Computed values

* ferroelectric orthorhombic HfO2, N_O–F_O, charge +1, spin 1/2, on the O site with 3 Hf at a mean 2.10 Å and the O site with 3 Hf at a mean 2.10 Å, about C1 symmetry, nucleus: Hf with 5 O at 2.03 to 2.20 Å, 1 N at 2.16 Å and 1 F at 2.34 Å, 2.16 Å from the atom with the most spin: r²SCAN on HSE06 geometries (remark: the electron may be partly the host's own; the isotropic part lacks core polarization) isotropic ¹⁷⁷Hf hyperfine coupling a -19.2 MHz, axial ¹⁷⁷Hf hyperfine coupling b (A∥ = a + 2b) -0.80 MHz